Task: estimate the LDA result for CGePbTe (space group P3m1, No. 156).
Answer: calculated band gap 0.00 eV

Q: What does PBE+D3(BJ) give for AlAs4Ga3 (space group Cm, No. 8) (-3% isotropic strain within the (010) plane)?
A: The calculated band gap is 0.55 eV.
Experiment gives Ga0.75Al0.25As (alloy, F-43m) a band gap of 1.81 eV (film, 300 K, direct, reflectivity).